Computed values

* HfO2 in Pca21, F on O's site, charge 0, spin 1/2, on the O site with 3 Hf at a mean 2.10 Å, about C1 symmetry, nucleus: Hf with 7 O at 2.06 to 2.22 Å, 3.38 Å from the atom with the most spin: DD-PBE0 on HSE06 geometries (remark: hardly checked against measurements for such a metal; this charge is never the stable one; the electron may be partly the host's own; the orbital term is left out, and may be large; the isotropic part lacks core polarization) A_iso(¹⁷⁷Hf) 30.9 MHz, dipolar ¹⁷⁷Hf hyperfine coupling constant T (A∥ = a_iso + 2T) -0.99 MHz
* splitting of a free CHF2CHF molecule into neutral CHF2CF and H fragments, parent molecule: 1,2,2-trifluoroethyl radical: r2SCAN-D4//ωB97X-D3(BJ) (remark: not checked against measurements) bond dissociation energy (BDE) at 0 K 4.36 eV
* reduced-density amorphous InGaZnO4 (ρ = 5.53 g cm⁻³), O atom (bonded to 2 In, 1 Ga and 1 Zn; 3.41 Å from the defect) at interstitial H (charge -1; as a hydroxyl; nearest metals Ga at 2.3 Å, Ga at 2.4 Å, Ga at 3.0 Å, Ga at 3.0 Å and Ga at 3.1 Å): LAK on r2SCAN geometries (remark: such values missed their lab check; a learned potential made the glass; metals trap two of the electrons, and in HSE06 such forms are almost never as stable as charge +1; includes a lasting rearrangement of the glass) ¹⁷O quadrupole coupling constant (C_Q) -2.56 MHz
* fragmentation of surface-bound CNC(CH2)NC into surface-bound CH2CNC and CN on the (0001) face of ruthenium initially covered by 3.9 CN/nm², slab cell with a surface area of 1.02 nm²: harmonic transition-state theory on RPBE//rev-vdW-DF2 (remark: the layer rearranges into a higher form than its reference, and a lower one may exist) log10(k_f/s⁻¹) at 200 °C 2.3, log10(k_f/s⁻¹) at 300 °C 4.3, log10(k_f/s⁻¹) at 400 °C 5.7, log10 of the reverse rate constant in s⁻¹ at 300 °C, per site at unit coverages 7.1